1. NbWRe2P4 (Pmm2), superlattice with a 2 + 2 repeat: PET-OMAD-S (machine-learned potential) enthalpy of formation -0.52 eV/atom